First-principles data

| crystal | theory | remark | hole barrier from the lower sheet into the upper [eV] |
|---|---|---|---|
| CdCl2/SbI3 van der Waals heterostructure | r2SCAN+rVV10 with HSE06 band edges | this method failed a lab check: barrier for holes | 2.49 |